Computed values

Formula  System  Method  Remark  Result
Si(100)-(2×1):Cl with one Cl per dimer atom  reaction Cl* + Si2H6 → SiH3* + SiH3Cl, 1.18 nm² cell  r2SCAN+rVV10  this method missed its lab check on barriers; a higher saddle may lie on the way; a lower, reacted state exists; the saddle covers only part of the step  E_TS − E_IS, with the adsorbed state as initial state (IS) 2.37 eV
amorphous SiO2 at a free-OH density of 1.4 nm⁻²  ligand transfer O* + SOCl2 → O-SOCl* + Cl*, which hands Cl to a top Si atom (originally bonded to 4 O), 1.45 nm² cell  rev-vdW-DF2//r2SCAN+rVV10  not checked against measurements; one patch of a glass that a learned potential made; the barrier may be largely the molecule's release from another site; the site is in a strained three-membered ring; the surface is metastable, as it has a lower form  forward activation barrier starting from the adsorbed reactant 1.51 eV; transition-state energy relative to the separated reactants 0.86 eV; reverse barrier 1.88 eV; max_(i<j) (E_j − E_i) along the reaction path 1.51 eV
stepped Si(001)-(2×1) (rebonded SB steps, otherwise clean)  reaction H* + H* → H2(g) (recombinative desorption) at the two atoms of the upper terrace's last dimer (Si-H and Ge-H), 4.73 nm² cell  r2SCAN+rVV10  this method missed its lab check on barriers; the steps were kept buckled, though a level form with spins is lower in some methods  E_a 2.17 eV
beta-Si3N4 (0001) with 6.0 OH and 6.0 NH groups per nm²  reaction O-H* + HfCpCl3 → O-HfCl3* + CpH (HfCpCl3 = trichloro(cyclopentadienyl)hafnium), 1.50 nm² cell  rev-vdW-DF2//r2SCAN+rVV10  r2SCAN+rVV10 missed its lab check on barriers; includes a surface proton's move; the slab has a lower form  E_TS − E_IS, with the adsorbed state as initial state (IS) 1.62 eV